At the PBE level, tetragonal VZr2HfN4 (P4mm) (+1% biaxial strain in the (001) plane) shows a mean atomic volume of 11.6 Å^3/atom.

According to PBEsol, tetragonal CrWO6 (P4/mmm) (at 12 GPa) has a density of states N(E) averaged over approximately EF ± 0.2 eV of 0.398 states/eV per atom.

At the PBE level, Y2O2Se (P-3m1) (-1% uniaxial strain along [0001]) shows an electron effective mass of 0.65 m_0.

At the HSE06@PBE level, cubic AlRbO2 (Fd-3m) (+2.4% biaxial strain in the (001) plane, other dimensions held) shows a calculated bandgap of 4.84 eV.

According to PET-OMat-S (machine-learned potential), rhombohedral Al10CoNb (R-3) has a c44 of 60.16 GPa.

At the PET-MAD-S 1.6 (machine-learned potential) level, monoclinic In6N5P (Cm) shows a Debye temperature from elastic constants of 349.3 K.

At the PBE+U level, monoclinic VAsO4F (C2/c) shows a formation enthalpy of -2.16 eV/atom.

According to WC, Ta2Se5 (Cmmm) (at 1 GPa) (remark: doubtful: the average over energy may be far from the value at the Fermi level itself, and can even change the other way) has a density of states N(E) averaged over approximately EF ± 0.2 eV of 0.599 states/eV per atom.

According to r2SCAN+D3(BJ), AsI3 (R-3) (at 1 GPa) (remark: doubtful) has an electron effective mass of 0.50 m_0.

At the PBEsol level, rock-salt HgTe (Fm-3m) shows a compression modulus of 61 GPa. Experimentally, HgTe (zincblende, F-43m) has a bulk modulus of 42.3 GPa.

At the PBEsol level, Bi4PO4I (C2/m) shows a calculated bandgap of 0.26 eV.

At the PBE level, monoclinic ordered Hf0.5Zr0.5O2 (Pc) (at 3 GPa) shows a mean atomic volume of 11.7 Å^3/atom.